Compound & System & Functional & Remark & Result \\
\hline
initially bare NiAl(110), after adsorbing 8.7 N per nm² & 0.92 nm² cell & r²SCAN+rVV10 & a rebuilt layer, which a real surface needn't reach; r2SCAN+rVV10's magnetism here may be an artefact; this coverage is unstable against its neighbours, or a lower structure was missed & mean net atomic charge (Bader) before modification, surface Ni that gains 1 added N neighbors -1.79 e; mean atoms-in-molecules (AIM) Bader charge after the modification for surface Ni having 1 added N in its coordination shell -0.69 e; avg. Ni-Al back bond length, surface before modification, intact bonds, surface Ni with 1 added N 2.458 angstrom; mean bond distance from surface Ni carrying 1 added N to its back-bonded Al neighbours, intact bonds, after modification 2.557 angstrom \\
electron-induced loss of a singly charged sulfur cation from gas-phase RuS3 leaving neutral RuS2 and 2 free electrons & - & B2GP-PLYP-D3(BJ)//ωB97X-D3(BJ) & not checked against measurements; a ground state's spin is unsure & 0 K thermochemical threshold energy 15.02 eV \\
an isolated pair of neutral Ti and Bi atoms & lowest electronic state found, positive if the Bi end is positive & scalar-relativistic r²SCAN & - & dipole moment function μ(R) at R = 1.3 Å -2.47 D; dipole moment function μ(R) at R = 1.4 Å -2.47 D; dipole moment function μ(R) at R = 1.5 Å -2.14 D; dipole moment function μ(R) at R = 1.6 Å -1.73 D; dipole moment function μ(R) at R = 1.8 Å -2.93 D; dipole moment function μ(R) at R = 2 Å -3.58 D \\
a single Cu adatom at an A step (with a square microfacet) of Ni(111) & - & RPBE & the same calculation in r2SCAN+rVV10 missed its lab check on metal adatoms & adsorption energy at the step foot, relative to the free atom (negative = bound) -3.105 eV \\
amorphous SiO2 with 4.1 OH/nm² & dicobalt hexacarbonyl tert-butylacetylene adsorbed, 1.45 nm² cell & transition-state theory on r²SCAN+rVV10 & not checked against measurements; one patch of a glass that a learned potential made; the slab has a lower form & Arrhenius activation energy of molecular desorption at 250 °C 0.99 eV; log10 of the desorption prefactor of the molecularly adsorbed species in s⁻¹ at 250 °C 19.5; lg(k_des/s⁻¹), molecular desorption, T = 150 °C 7.7; lg(k_des/s⁻¹), molecular desorption, T = 250 °C 9.9; lg(k_des/s⁻¹), molecular desorption, T = 350 °C 11.5; lg(k_des/s⁻¹), molecular desorption, T = 450 °C 12.5 \\
bare amorphous InGaZnO4 & N atom (bonded to 2 C and Hf, and to Zn of the surface) of intact adsorbed Hf(NMe2)4, coverage 0.86 per nm² & HSE06 ΔSCF on r²SCAN+rVV10 geometries & not checked against measurements; one small patch, and a learned potential made the glass; partly dissociated, with a bond stretched by over 18% & N 1s binding energy shift relative to N bonded to 2 C and one Hf in gas-phase TDMAH 1.49 eV \\
hydroxyl-terminated MgO(111) with 13.1 bridging OH groups per square nanometer & C atom (in C6H6N; bonded to H and 2 C; one of 5 alike) of the adsorbed product of the step OH* + aniline → NHPh* + H2O, coverage 1.09 per nm² & HSE06 ΔSCF on r²SCAN+rVV10 geometries & the product may have lower forms & C 1s XPS binding energy referred to the vacuum level of the surface before adsorption and calibrated to a single measured peak 287.09 eV \\
3C-silicon carbide & Zr_{C} center, neutral, Zr relaxed off the site, like an interstitial beside a vacancy, 1e20 defects/cm³ & PBEsol (partly with r²SCAN force constants) + T-matrix and Boltzmann transport & the same calculation in r2SCAN missed its lab check; from a small supercell, whose images affect the defect strongly & average inverse relaxation time for phonon-defect scattering at 2 THz (force-constant change ΔK only) 1.6 ns⁻¹; average inverse relaxation time for phonon-defect scattering at 3 THz (force-constant change ΔK only) 53 ns⁻¹; average inverse relaxation time for phonon-defect scattering at 4 THz (force-constant change ΔK only) 200 ns⁻¹; average inverse relaxation time for phonon-defect scattering at 6 THz (force-constant change ΔK only) 110 ns⁻¹; average inverse relaxation time for phonon-defect scattering at 8 THz (force-constant change ΔK only) 170 ns⁻¹; average inverse relaxation time for phonon-defect scattering at 12 THz (force-constant change ΔK only) 150 ns⁻¹ \\
pair of neutral Ga and Xe atoms in vacuum & lowest electronic state found, head-on collision, by centre-of-mass energy & scalar-relativistic Hartree-Fock & not checked against measurements & closest-approach distance at 1000 eV 0.658 angstrom; closest-approach distance at 3000 eV 0.4659 angstrom \\
clean (010)-oriented β-Ga2O3 slab & reaction Ga(acnac)* + Hacnac(g) → Ga(acnac)2* + H* (on O) (acnac = 4-iminopent-2-en-2-olate) at a top Ga atom (originally bonded to 3 O), 1.37 nm² cell & rev-vdW-DF2//r²SCAN+rVV10 & not checked against measurements; the surface is metastable, as it has a lower form & reaction energy of the ligand's uptake -2.43 eV \\
an adatom of Se on the Se face on free-standing monolayer MoSSe (Janus 2H) & - & rev-vdW-DF2 & - & stable defect charge q (E_F = midgap) 0.00 e \\
prereaction complex for the Si(OCH3)2(CH2CH2CH3)(OSiF(OSiH3)2) + CH3OH channel of the gas-phase Si(OCH3)3(CH2CH2CH3) + SiF(OH)(OSiH3)2 reaction & singlet; second reactant: a molecular model of a silanol beside a fluoride; surface modeled: silica & PW6B95-D3(BJ)//ωB97X-D3(BJ) & not checked against measurements & relative enthalpy ΔH at 298 K (isolated reactants taken as zero) -53.0 kJ/mol \\
Al(CH3CH(CH2)CH3)F/Al3Ti(110) (Al termination) & - & RPBE//rev-vdW-DF2 & the same calculation in rev-vdW-DF2 missed its lab check & E_form using solid Al and CH4, HF and H2 gases as references 1.18 eV \\
reaction Mo((CH3)3CN)2Cl2* + H* → Mo((CH3)3CN)2Cl* + HCl* on Mo(110) & - & RPBE//rev-vdW-DF2 & this method puts whole depositions too far uphill & Δ_rE for separately adsorbed species 2.15 eV \\
C(CHC)CCHCHCH ring adsorbed on Ru(0001) & - & rev-vdW-DF2 & this method missed its lab check & E_form using CH4 gas and H2 gas as references 6.74 eV \\
aqueous cleavage of the Si-O bond of Si(OH)-O at a corner of the cage Si4O6, whose other corners bear H (a cluster model of SiO2) by HF & 3 further explicit waters, etchant at 1 mol/L, associative path & ωB97M-V/C-PCM//B3LYP-D4 & this method missed its lab check & G(reactant complex) − G(separated reactants) at 25 °C 32.6 kJ/mol; Gibbs energy of activation Δ‡G for TS1 measured from the isolated reactants (formation of the Si-F bond, 25 °C) 49.6 kJ/mol; Gibbs energy of the addition intermediate at 25 °C measured from the isolated reactants 38.3 kJ/mol; G_rel of the product complex (25 °C, reference: infinitely separated reactants) -60.8 kJ/mol \\
stack of α-In2Se3-type Ga2Se3 (fourfold side down), α-In2Se3-type Ga2Se3 (fourfold side up) and α-In2Se3-type Ga2Se3 (fourfold side down) (bottom to top) in AbBcA BaCcB CaAbC stacking & sites lettered from the bottom, anions in capitals & optB86b-vdW & not checked against measurements & vdW gap d_vdW between layers 1 and 2 from the bottom (atomic plane to atomic plane) 3.095 angstrom; vdW gap d_vdW between layers 2 and 3 from the bottom (atomic plane to atomic plane) 3.211 angstrom \\
second transition state in the aqueous cleavage of the Si-O bond of Si(OCH3)2(CH2OC(O)(C(CH3)(=CH2)))-OCH3 by acid hydrolysis with H3O⁺ & 3 further explicit waters, etchant at 1 mol/L, associative path; at this point: Si-O breaks and H transfer & ωB97M-V/SMD//B3LYP-D4 & - & WBI of the Si–O bond to the leaving group 0.19; q_IAO(central Si) 1.77 e; IAO charge q(O) of the leaving atom -0.57 e \\
the gas-phase ion-pair formation e⁻ + SiH3(NEt2) → SiH3⁻ + NEt2⁺ (rearranged) + e⁻ & - & B2GP-PLYP-D3(BJ)//ωB97X-D3(BJ) & not checked against measurements & 0 K thermochemical threshold energy 7.57 eV \\
Ir(111) clean surface & reaction MoOCl4 → MoOCl3* + Cl* (dissociative adsorption), 1.02 nm² cell & rev-vdW-DF2//r²SCAN+rVV10 & not checked against measurements & E_rxn (product vs. separated reactants) -3.07 eV \\
germanium (space group Fd-3m) substitutionally doped with boron to 8.1×10²⁰ atoms/cm³ (1.85 atomic percent) & periodic array of neutral dopants, at the undoped r2SCAN lattice, no spin-orbit coupling, conduction band edge taken at L & TASK on r²SCAN geometries & not checked against measurements & doped-to-undoped band velocity ratio at the Fermi surface, corrected for supercell band folding 0.99; unfolded spectral weight at the Fermi level 99 %; relative B weight in the band's Fermi-surface states 1.4 %; band weight on replaced host atom (undoped, at FS) 1.9 % \\
CH2OH* → CHOH* + H* on the N-terminated ε-TaN(10-11) surface & - & rev-vdW-DF2 & - & length of the breaking C-H bond in the transition state 1.52 angstrom; rigid-slab imaginary frequency at the first-order saddle point, given as a positive number 976 cm⁻¹; net charge on the adsorbate at the saddle point (Bader partitioning) -0.80 e; ZPE(TS) − ZPE(reactant state) -0.14 eV \\
Si2=N• dangling bond near the Si2N2O/Si(001) interface & 3.2 Å into the amorphous Si2N2O from interface 2 & HSE06 & one site in one model; shallow levels aren't counted & q for all E_F within the Si band gap -1 e \\
Br⁻ + Mn(CO)2⁺ ion-pair channel of gas-phase MnBr(CO)2 under electron impact & - & B2GP-PLYP-D3(BJ)//ωB97X-D3(BJ) & not checked against measurements; spin-contaminated & 0 K thermochemical threshold energy 6.60 eV \\
Mo(NH2)F4(a) + H(a) → Mo(NH2)F3(a) + HF(a) step on a β-Mo2N(001) slab with both Mo and N in the terminating layer & - & rev-vdW-DF2 & the barrier may be too low, as DFT didn't follow the whole path & length of the breaking Mo-F bond in the transition state 3.44 angstrom; fluorine-hydrogen distance in the activated complex (bond being formed) 1.12 angstrom; rigid-slab imaginary frequency at the first-order saddle point, given as a positive number 338 cm⁻¹; net charge on the adsorbate at the saddle point (Bader partitioning) -1.33 e; ZPE(TS) − ZPE(reactant state) -0.06 eV \\
gas-phase dissociation Te(NH2)(NEtMe)⁻ → Te(NEtMe)⁻ + NH2 & - & ωB97M-V//ωB97X-D3(BJ) & not checked against measurements & dissociation energy D_0 0.86 eV \\
the gas-phase dissociative electron attachment e⁻ + TaF4(NHMe) → TaF3(NHMe)⁻ + F & - & ωB97M-V//ωB97X-D3(BJ) & not checked against measurements & 0 K thermochemical threshold energy 4.78 eV \\
reaction SeF5(g) + e⁻ → SeF4(g) + F⁻(g) & - & ωB97M-V//ωB97X-D3(BJ) & not checked against measurements & 0 K thermochemical threshold energy -2.12 eV \\
amorphous HfO2 on monolayer MoS2 & Hf atom (bonded to 6 O at 2.02 to 2.46 Å; 2.1 Å from the defect's centre; 2.0 Å into the amorphous HfO2 from the interface) at an O dangling bond (backed by one Hf) (charge -1; 2.0 Å into the amorphous HfO2 from the interface) in a stack & HSE06 on HSE06+D3(BJ) geometries & one small model of the interface & IAO partial charge on Hf in the ground state 1.57 e \\
gaseous WOCl2 & - & ωB97M-V//ωB97X-D3(BJ) & the singlet is spin-contaminated, so the true gap may be twice this; strong spin-orbit coupling is left out & E(singlet) − E(triplet) 9.3 kJ/mol \\
α-germanium & O_{Ge} center, charge -1, 1 unpaired electron, O relaxed off the site, like an interstitial beside a vacancy & HSE06 & from a small supercell, whose images affect the defect strongly; rough, as an atom is too loosely held to be harmonic & O self-force constant along the softest principal axis 0.7 eV/Å²; on-site IFC of O (intermediate axis) 4.0 eV/Å²; on-site spring constant k_max of oxygen in the direction of greatest stiffness 25.9 eV/Å² \\
Si(111):H (1 H per topmost Si) & ordered monolayer of the alkene C14H25F3 (Si-H* + R-CH=CH2 → Si-CH2CH2R*, R = 12,12,12-trifluorododecyl), 3.13 molecules per nm², 2 per cell & rev-vdW-DF2 & - & N_gauche in the tails 0 per cell; average number of bonds between adsorbate and surface, N_b 1 per molecule; avg. bond length, adsorbate C to substrate Si 1.92 angstrom \\